| formula | system | functional | remark | change in adsorption energy from the clean surface (positive if weaker) [eV] |
|---|---|---|---|---|
| RhCl(CO)2 adsorbed on Rh(211) already carrying 7.5 O adatoms per square nanometre | supercell area of 1.07 nm² | optB88-vdW//rev-vdW-DF2 | the same calculation in rev-vdW-DF2 missed its lab check on clean surfaces; the layer rearranges into a higher form than its reference, and a lower one may exist; an adsorbed state may be short-lived; it may split as it lands | 1.54 |
| HCOOH adsorbed on the MeCp-precovered Ru(0001) surface (1.9 MeCp/nm²) | supercell area of 1.59 nm² | optB88-vdW//rev-vdW-DF2 | the same calculation in rev-vdW-DF2 missed its lab check on clean surfaces; the clean surface's cell may differ in width | 0.00 |